{"compound": "K4PbCS", "space_group": "R3m", "method": "PBE+D3", "remark": "doubtful", "hole conductivity effective mass (directional harmonic mean) [mₑ]": 2.883}
{"compound": "HfSi₄C₅", "space_group": "R3m", "method": "PBEsol", "hole conductivity effective mass (directional harmonic mean) [mₑ]": 0.717}
{"compound": "ScAlO₃", "space_group": "R32", "system": "-0.75% biaxial strain in the (11-20) plane", "method": "PBEsol", "remark": "doubtful", "hole conductivity effective mass (directional harmonic mean) [mₑ]": 1.785}
{"compound": "Pb2HfTiS6", "space_group": "Pmm2", "method": "PBEsol", "remark": "doubtful", "hole conductivity effective mass (directional harmonic mean) [mₑ]": 0.579}
{"compound": "Mg₂ZnO₃", "space_group": "P3̄m1", "system": "+1% uniaxial strain along [0001]", "method": "PBEsol", "hole conductivity effective mass (directional harmonic mean) [mₑ]": 1.039}
{"compound": "tetragonal BiOBr", "space_group": "P4/nmm", "system": "+1.5% uniaxial strain along [100], other dimensions held", "method": "r2SCAN+D4", "remark": "doubtful", "hole conductivity effective mass (directional harmonic mean) [mₑ]": 1.080}
{"compound": "GaAl₅As₆", "space_group": "Pmm2", "method": "PBEsol", "hole conductivity effective mass (directional harmonic mean) [mₑ]": 0.207}
{"compound": "TlGeI3", "space_group": "R3m", "system": "+1.6% uniaxial strain along [0001], other dimensions held", "method": "r2SCAN", "hole conductivity effective mass (directional harmonic mean) [mₑ]": 0.224, "E(ε) − E(0) [meV/atom]": 0.155, "uniaxial normal stress (compression negative) [GPa]": 0.142}
{"compound": "YInN₂", "space_group": "Cm", "system": "+3.6% biaxial strain in the (010) plane", "method": "PBEsol", "hole conductivity effective mass (directional harmonic mean) [mₑ]": 0.545, "average in-plane normal stress (+ tensile, − compressive) [GPa]": 11.15}
{"compound": "Zn₃S₂Se", "space_group": "I4̄m2", "system": "-1.5% biaxial strain in the (001) plane, other dimensions held", "method": "LDA", "hole conductivity effective mass (directional harmonic mean) [mₑ]": 0.304, "E(ε) − E(0) [meV/atom]": 5.014, "average in-plane normal stress (+ tensile, − compressive) [GPa]": -2.828}
{"compound": "In2Ga3AlAs6", "space_group": "P1", "system": "+1.2% biaxial strain in the (001) plane", "method": "r2SCAN", "hole conductivity effective mass (directional harmonic mean) [mₑ]": 0.120, "E(ε) − E(0) [meV/atom]": 3.171, "average in-plane normal stress (+ tensile, − compressive) [GPa]": 1.774}
{"compound": "ordered In₀.₅Ga₀.₅S", "space_group": "P6₃mc", "method": "PBE+D3(BJ)", "hole conductivity effective mass (directional harmonic mean) [mₑ]": 0.317}